compound	space group	case	method	remark	result
ruthenium monosilicide	Pm-3m	interstitial Fe diffusion	r2SCAN	-	QTAIM charge of Fe in the ground-state configuration -0.81 e; m_Fe, lowest-energy state 0 Bohr magnetons; relaxation volume in the lowest-energy state 20.2 Å3; nearest iron-silicon separation in the lowest-energy state 2.05 Å; nearest iron-ruthenium separation in the lowest-energy state 2.08 Å
the reaction Ni(EtCp)2* → Ni(EtCp)* + (EtCp)* on Ni/Si-terminated NiSi(111) precovered with 2.6 N(CH3)2 per nm²	-	1.54 nm² cell	r²SCAN+rVV10//rev-vdW-DF2	the same calculation in rev-vdW-DF2 missed its lab check on clean surfaces' barriers; a lower path may have been missed; any barrier to entering the layer is left out; only an estimate, as no saddle converged	energy of the activated complex relative to the reactant in the gas phase -0.19 eV
beta-Ga2O3	C2/m	Hf on Ga's site next to a vacancy of Ga, on the Ga site with 4 O neighbours at a mean 1.84 Å and the Ga site with 4 O neighbours at a mean 1.84 Å, net spin 1 μB at charge -1 and 0 μB at charge -2, in a metastable form at charge -2	DD-r²SCAN	it has rearranged away from the named sites; one charge is never the lowest (negative U); the host also self-traps holes; such values missed their lab check	vertical luminescence energy for valence-band hole capture, initial defect charge -2 1.69 eV; E_abs for hole photoemission to the valence band from q = -1 (vertical) 4.45 eV
2H-MoS2	P63/mmc	Ti on Mo's site next to interstitial H, 2H polytype, at the measured lattice, charge -1, Cs symmetry, local vibrational mode: the 3rd highest of 3, a bend or wag of H across its bond to S	HSE06	the structure may be metastable in r2SCAN	harmonic vibrational frequency 566 cm⁻¹
amorphous In-Ga-Zn oxide (In:Ga:Zn = 5:1:3)	-	O atom (bonded to 4 In at 2.07 to 2.47 Å), defect-free, quenched sample 6	r2SCAN	such values missed their lab check; a learned potential made the glass	NQCC C_Q for ¹⁷O -3.55 MHz; ηQ 0.82
indium phosphide	-	In-site Sb, net magnetization 1 μB (q = +1), 0 μB (q = 0)	HISS	-	configuration coordinate displacement ΔQ for the +1/0 transition 1.83 amu^½ Å; largest single-atom relaxation between charge states +1 and 0 0.10 Å
Ba/Nb co-substituted Pca2₁ HfO2 (Ba on 3.12% of cation sites, Nb on 6.25% of cation sites)	-	σ = 0, Hf29Nb2BaO64 SQS (one configuration), homogeneous P reversal through Pbcm, O anions traversing the metal planes	LDA	the same calculation in r2SCAN+rVV10 missed its lab check; real films switch at far lower fields	forward-switching intrinsic Ec, from the steepest gradient of the energy–polarization path 18.1 MV/cm; intrinsic Ec from the steepest slope of the path (backward) 18.7 MV/cm
H3PO4-mediated hydrolytic cleavage of the Si–Si bond of the silicon model cluster SiH2(OH)-SiH3 in water	-	3 more waters included explicitly, 1 mol dm⁻³ etchant, proceeds directly with no adduct	ωB97M-V/SMD//B3LYP-D4	this method missed its lab check	Δ‡G at 25 °C (greatest increase from the reactants or any preceding local minimum) 114.4 kJ mol⁻¹; log10 of the Eyring rate constant per bond (s⁻¹) at 25 °C and 1 M etchant -7.2; log_10 of the per-bond second-order Eyring rate constant (M⁻¹ s⁻¹) at 25 °C in the dilute limit -7.2
a-Ga-Zn-O (cation ratio Ga:Zn = 1:5)	-	O atom (bonded to 1 Ga and 3 Zn; 2.71 Å from the defect) at an O vacancy holding one H (charge +1; as H on metal; the missing O was bonded to 1 Ga and 2 Zn; nearest metals Zn at 1.7 Å, Zn at 1.9 Å, Ga at 2.4 Å, Zn at 2.8 Å and Zn at 2.8 Å)	r2SCAN	such values missed their lab check; a learned potential made the glass	NQCC C_Q for ¹⁷O -2.96 MHz; ηQ 0.17
(110) face of zinc-blende ZnS covered with one H2S per outermost zinc atom, with one in three molecules dissociated into SH and H	-	band of the bend of SH bonded to Zn (one mode per cell) at the reacting site before the step S-H* + MoO2Cl2 → S-MoO2Cl* + HCl, lateral cell size 1.2 nm²	rev-vdW-DF2	-	harmonic frequency 568 cm⁻¹
bare bixbyite Y2O3(111)	-	F atom (in C5HF6O2; bonded to C; one of 5 alike) of reacted hexafluoroacetylacetone (enol) (split into C5HF6O2 (on Y) and H (on O)), coverage 0.52 per nm²	r²SCAN ΔSCF on r²SCAN+rVV10 geometries	its lab check passed, but had no case like this; other products may be lower	F 1s core-level binding energy (CLBE, from the surface's pre-adsorption vacuum level, aligned to one measured peak) 694.15 eV
clean c-TaN(100) with a distorted structure	-	surface Ta atom (bonded to 5 N, and to N of the adsorbate; 0.5 Å below the adsorbate-free surface's top heavy atom; one of 3 alike) beside intact adsorbed Hf(NMe2)4, surface coverage 0.65 nm⁻²	PBEsol ΔSCF on r²SCAN+rVV10 geometries	its lab check passed, but had no case like this; the thin slab distorts; the surface is metastable, as it has a lower form; the slab is probably too thin, so it may be 0.4 eV off	Ta 4f7/2 BE shift from the substrate signal -0.16 eV